First-principles data

gas-phase protolysis InCp + CH3C(O)OH → In(CH3C(O)O) + CpH by ωB97X-D3(BJ) -> In-C distance (reacting bond in the first reactant) 2.59 Å, In-C Mayer bond order (reacting bond in the first reactant) 1.35, Hirshfeld charge on the In in the first reactant 0.23 e, H-O distance (reacting bond in the second reactant) 0.97 Å, H-O Mayer bond order (reacting bond in the second reactant) 0.95
gas-phase protonolysis TS for In(CH3)2(OH) + H2O → In(CH3)(OH)2 + CH4, singlet PES by ωB97X-D3(BJ) -> In-C distance (breaking bond) 2.38 Å, In-C Mayer bond order (breaking bond) 0.55, H-O distance (breaking bond) 1.25 Å, H-O Mayer bond order (breaking bond) 0.44, In-O distance (forming bond) 2.17 Å, In-O Mayer bond order (forming bond) 0.53